Calculated properties

crystal, symmetry, system, functional, remark, result
a Si dangling bond (backed by three Si) near the interface of Al2O3 on Si(001), -, "0.9 Å into the Si from interface 1, the upper (001) face of Si against Al2O3, total charge 0, reaction: Si-H → bare Si + H on a nearby anion", DFT-r2SCAN, one path at one site in one model; the same calculation in HSE06 missed its lab check, forward barrier 0.68 eV; reverse barrier 0.57 eV; reaction energy (final less initial state) 0.11 eV
"In-Ga-Zn oxide (amorphous, 1:2:1 metal atomic ratio)", -, "Ga atom (neighbours O at 1.86, 1.90 and 1.93 Å; H at 1.54 Å; nearest metal Ga at 3.21 Å; 1.54 Å from the defect) at interstitial H (charge -1; as H on metal; nearest metals Ga at 1.5 Å, Ga at 2.6 Å, Ga at 2.8 Å, Ga at 3.4 Å and Zn at 3.4 Å)", r²SCAN ΔSCF, "not checked against measurements; a learned potential made the glass; usually not the lowest form at this charge; includes a lasting rearrangement of the glass; without the cell's charged background, about 0.2 eV higher per unit of positive charge", core-level Ga 2p binding-energy shift (relative to its element's mean in the defect-free film) -0.10 eV
a-LaAlO₃, -, "reaction Al-O + H2 → Al-H + H-O of one molecule with one Al-O bond, 3 typical bonds, averaged", PBE0-D3(BJ) on r²SCAN+rVV10 geometries, "barely checked against measurements; a learned potential made the glass; probably about 0.2 eV too low, to judge by coupled cluster on molecules; the search is unsure in glasses with a metal; many such bonds gave no path; at some sites the attacked bond doesn't fully break", transition-state energy (relative to the free gas and the empty glass) 2.13 eV
cubic elemental silver, No. 225, "Cᵢ, p(CH₄) = p(H₂) = 1 bar, assuming no compound formation", r²SCAN+rVV10 on rescaled r²SCAN geometries, the same calculation in r2SCAN missed its lab check on heats of solution, log10 of the solubility in C atoms per host atom (100 °C) -60.7; log10 of the solubility in C atoms per host atom (400 °C) -31.2; log10 of the solubility in C atoms per host atom (800 °C) -17.2
a-InGaO (In:Ga = 1:5), -, "O atom (bonded to 3 Ga; 2.65 Å from the defect) at interstitial H (charge -1; as a hydroxyl; nearest metals Ga at 2.5 Å, Ga at 2.5 Å, Ga at 2.6 Å, Ga at 2.6 Å and Ga at 3.0 Å)", DFT-r2SCAN, "not checked against measurements; a learned potential made the glass; metals trap two of the electrons, and in HSE06 such forms are almost never as stable as charge +1; without the cell's charged background, about 0.2 eV higher per unit of positive charge; with the core hole its sign may differ", initial-state O 1s binding-energy shift (relative to its element's mean in the defect-free film) 0.03 eV; initial-state O 1s binding-energy shift (relative to the same atom without the defect) 0.23 eV
a-InZnO (In:Zn = 1:3), -, "Zn atom (bonded to 4 O; 2.75 Å from the defect) at interstitial H (charge -1; as a hydroxyl; nearest metals Zn at 2.3 Å, Zn at 2.4 Å, Zn at 2.4 Å, In at 2.7 Å and Zn at 2.8 Å)", DFT-r2SCAN, "such values missed their lab check; a learned potential made the glass; it may ionize in a larger cell; metals trap two of the electrons, and in HSE06 such forms are almost never as stable as charge +1; includes a lasting rearrangement of the glass", quadrupole coupling C_Q of ⁶⁷Zn -7.2 MHz; field-gradient asymmetry η 0.49
pristine Mo(110), -, "C atom (in CH3Si; bonded to 3 H and Si) of reacted SiMeCl3 (split into CH3Si (on Mo) and 3 × Cl (on Mo)), coverage = 0.89/nm2", r²SCAN ΔSCF on r²SCAN+rVV10 geometries, not checked against measurements; other products may be lower, "core-level C 1s binding-energy shift (relative to C bonded to 3 H and Si in gaseous SiMeCl3, after adding the adsorbate-free surface's work function) -2.21 eV; initial-state part of the C 1s shift (relative to C bonded to 3 H and Si in gaseous SiMeCl3, after adding the adsorbate-free surface's work function) 0.05 eV; final-state (screening) part of the C 1s shift (relative to C bonded to 3 H and Si in gaseous SiMeCl3, after adding the adsorbate-free surface's work function) -2.26 eV"
gas-phase protolysis MoH2(EtCp)2 + HCl → MoH2(EtCp)Cl + EtCpH, -, EtCpH: 1-ethylcyclopentadiene, ωB97X-D3(BJ), -, "activation entropy at 298 K and 1 bar (from separated reactants, singlet path) -154.0 J/(mol K); zero-point contribution to the activation enthalpy (from separated reactants, singlet path) 12.6 kJ/mol"
a-InZnO (In:Zn = 2:1), -, "O atom (bonded to 4 In; 2.96 Å from the defect) at interstitial H (charge +1; as a hydroxyl; nearest metals In at 2.6 Å, In at 2.7 Å, In at 2.7 Å, Zn at 2.8 Å and In at 2.9 Å)", DFT-r2SCAN, such values missed their lab check; a learned potential made the glass; includes a lasting rearrangement of the glass, quadrupole coupling C_Q of ¹⁷O 2.71 MHz; field-gradient asymmetry η 0.82
alpha-aluminum oxide, No. 167, "(Ga(Al)–Oᵢ) defect complex, charge -1, spin 1/2, about C1 symmetry, nucleus: Ga with 6 O at 1.90 to 2.15 Å, part of the defect, 4.08 Å from the atom with the most spin", DFT-HSE06, this charge is never the stable one, quadrupole coupling eQVzz/h of ⁶⁹Ga 24.4 MHz; field-gradient asymmetry η 0.36; net spin on the atom (in its Voronoi cell) 0.004 electrons; net s spin on the atom (in its PAW sphere) -0.002 electrons; net d spin on the atom (in its PAW sphere) 0.004 electrons
Si(GeH₃)(OH)₂-GeH₃ cluster model of SiGe at the third transition state of silicon–germanium bond scission by OH⁻ in water, -, "1 further explicit water, etchant at 1 mol/L, associative path; at this point: H transfer", ωB97M-V/SMD//B3LYP-D4, -, intrinsic atomic orbital charge on the central Si 1.58 e; intrinsic atomic orbital charge on the leaving Ge -0.11 e
"W_Zn-doped Zn₂SnO₄ (P₄₁₂₂) at 6.25% site fraction, 1.5×10²¹ W/cm³", -, "ordered neutral dopants, site CN = 6 (O neighbors), undoped-host lattice (r2SCAN), site sym. 2, w/o SOC", DFT-r2SCAN, the same calculation in HSE06 missed its lab check, optical effective mass along c (undoped host with as many electrons in rigid bands) 0.465 m_e; optical effective mass perpendicular to c (undoped host with as many electrons in rigid bands) 0.474 m_e